DFT results

TiFeN (titanium iron nitride) [P4/nmm, #129] (↑↓↑↓ spin order) was studied in r2SCAN meta-GGA, where its DOS within ~0.4 eV of E_F equals 0.779 states/eV per atom and its maximum spin magnetic moment on a single atom equals 1.938 Bohr magnetons. NbVN₂ (niobium vanadium nitride) [Pmm2, #25] was studied in MS2, where its DOS within ~0.4 eV of E_F equals 0.161 states/eV per atom.